DFT results

Q: What does r2SCAN + a Boltzmann size-effect model give for Al6Re (Cmcm) ((100) top surface, current along [010], single crystal with fully diffuse surfaces) (remark: not checked against measurements; its bulk resistivity comes from a calculation that missed its lab check)?
A: The 295 K resistivity of a 5 nm-thick film is 62.3 μΩ cm, the 295 K resistivity of a 10 nm-thick film is 50.8 μΩ cm and the 295 K resistivity of a 20 nm-thick film is 45.0 μΩ cm.

Q: What does r2SCAN molecular dynamics give for one impact of a neutral 35 eV Ar atom on bare Si(100), with buckled dimers (p(2×2)) (incident along the normal, on a line that passes 1.79 Å from Si at the top and 0.84 Å from Si 1.4 Å below the top, slab at 0 K, depths below the host's highest atom, negative above it) (remark: one trajectory, not a mean)?
A: The substrate kinetic energy Ek at 1 fs is 0.00 eV, the substrate kinetic energy Ek at 6 fs is 0.00 eV, the substrate kinetic energy Ek at 11 fs is 0.01 eV, the substrate kinetic energy Ek at 16.1 fs is 0.06 eV, the substrate kinetic energy Ek at 21.3 fs is 0.36 eV and the substrate kinetic energy Ek at 26.9 fs is 1.44 eV.

Q: What does RPBE//rev-vdW-DF2 give for N2O adsorbed on Ir(111) already carrying 2.9 CH2CHCH2 adsorbates per square nanometre (surface cell area 1.03 nm²) (remark: the same calculation in rev-vdW-DF2 missed its lab check on clean surfaces)?
A: The adsorption energy (negative values indicate binding) is 0.23 eV and the coverage-induced change in adsorption energy from the clean surface (positive if weaker) is -0.03 eV.

Q: What does RPBE on rescaled rev-vdW-DF2 geometries give for the atomic Si adsorbate on the CoAl (110) facet terminated by both Al and Co (silicon in the energetically favored site, area density 1.5 nm⁻²) (remark: the same calculation in rev-vdW-DF2 missed its lab check on pure metals; metastable, as a structure with a displaced host atom lies lower)?
A: The adsorption energy (Si taken from solid Si, negative if exothermic) is -0.42 eV.

Task: estimate the HISS result for a silicon vacancy close to the Si(001)/Si3N4 interface (depth in Si = 3.8 Å, relative to interface 1) (remark: one site in one model; the defect moves or rebonds away from this site; includes a wider rearrangement of the stack; the carrier is trapped on other atoms nearby; the same calculation in HSE06 missed its lab check).
Answer: energy of the 0/-1 charge transition level above the valence-band maximum of silicon 0.86 eV and energy of the -1/-2 charge transition level above the valence-band maximum of silicon 1.30 eV

Q: What does RPBE give for an isolated Mo adatom on Cu(100) whose top layer contains Al at a fraction of 1/4 (remark: not checked against measurements; the added element's arrangement is assumed)?
A: The lowest hopping diffusion barrier is 0.477 eV and the Ea (exchange mechanism, adatom with surface atom) is 0.456 eV.

Task: estimate the optB86b-vdW on r2SCAN geometries result for a Na(W) center in tungsten (W) (Im-3m) (remark: not checked against measurements).
Answer: dissolution energy of Na, referenced to bulk Na 3.50 eV

Q: What does HSE06 give for an O atom (bonded to 2 Si at 1.57 to 1.80 Å with an angle of 144°; 3.6 Å from the defect's centre; 3.1 Å into the amorphous SiO2 from the interface) at an O dangling bond (backed by one Si) (charge -1; 4.0 Å into the amorphous SiO2 from the interface) in a stack of (001)Si/SiO2 structure (remark: one small model of the interface)?
A: The oxygen partial atomic charge (IAO scheme, ground state) is -0.94 e.